Simulation summary

As1 Li2 Na1 in Fm-3m was studied in DFT-PBEsol, where its mean electron effective mass equals 0.29 electron masses.
Al1 Ga2 N4 Sc1 in P3m1 (+1.2% biaxial strain in the (0001) plane) was studied in DFT-PBE, where its mean electron effective mass equals 0.22 electron masses.
Cd3HgS2Se2 in Cm was studied in DFT-PBE, where its mean electron effective mass equals 0.04 electron masses.
In the lab, CdS (phase not stated) shows an electron mass of 0.204 m_e (300 K, zincblende and wurtzite not distinguished). zinc-blende CdS in F-43m was studied in DFT-r2SCAN, where its mean electron effective mass equals 0.15 electron masses.
Ag1 Cl2 Na1 in P-3m1 was studied in rSCAN, where its mean electron effective mass equals 0.43 electron masses.
Within DFT-r2SCAN, Mg2ZnO3 in P3m1 (-0.8% biaxial strain in the (0001) plane) is found to have a mean electron effective mass of 0.33 electron masses.
Within DFT-PBEsol, In1 N3 Sc1 Y1 in Cmmm is found to have a mean electron effective mass of 0.26 electron masses.
Within DFT-PBEsol, YCuSe2 in P21/c is found to have a mean electron effective mass of 0.22 electron masses.
Experiment gives Si3N4 (amorphous) an electron mass of 0.5 m_e (film, approximate value). beta-Si3N4 (+1.6% uniaxial strain along [0001]) was studied in GFN1-xTB (tight binding), where its mean electron effective mass equals 1.34 electron masses.
Al1 As1 In2 P2 in I-4m2 was studied in DFT-PBE, where its mean electron effective mass equals 0.07 electron masses.
Pb2SnZr3O9 in P-3m1 (on the lattice of Pb2SnTi3O9) was studied in PBE+U, where its mean electron effective mass equals 0.24 electron masses.
Within RPBE, monoclinic Li2ZrO3 (+0.5% biaxial strain in the (001) plane) is found to have a mean electron effective mass of 0.78 electron masses.
A two-dimensional crystal of Br1 Ga1 S1 (on the lattice of CrSBr) was studied in DFT-PBE, where its mean electron effective mass equals 0.63 electron masses.
Cd5ZnS3Se3 in P3m1 was studied in DFT-r2SCAN, where its mean electron effective mass equals 0.13 electron masses.
Cd1 O2 Sn1 in P4/nmm (at 3 GPa) was studied in DFT (LDA), where its mean electron effective mass equals 0.59 electron masses.
S3 Se1 Sn2 in Ima2 (+2% biaxial strain in the (001) plane) was studied in GLLB-SC, where its mean electron effective mass equals 0.42 electron masses.
F2 Lu1 N2 Ta1 in P-4m2 was studied in rev-vdW-DF2, where its mean electron effective mass equals 0.81 electron masses.
PbZnSSe in P3m1 (on the lattice of PbCdSSe) was studied in DFT-PBEsol (remark: doubtful), where its mean electron effective mass equals 0.27 electron masses.
Within PBE+D3(BJ), B7 N8 Sc1 in Cm (+3% uniaxial strain along [010], other dimensions held) is found to have a mean electron effective mass of 1.15 electron masses.
Within DFT-r2SCAN, Mg1 O4 Sc1 Y1 in Aem2 (at 12 GPa) is found to have a mean electron effective mass of 1.15 electron masses.
Within DFT-PBEsol, In2 N5 Sc2 Y1 in Imm2 is found to have a mean electron effective mass of 0.27 electron masses.
Lu1 O8 Si2 Ta1 in I-4m2 was studied in LAK, where its mean electron effective mass equals 2.00 electron masses.
Al1 In1 O3 in Cm was studied in mBJ, where its mean electron effective mass equals 0.38 electron masses.
C5 Si4 Sn1 in R3m was studied in revPBE, where its mean electron effective mass equals 0.39 electron masses.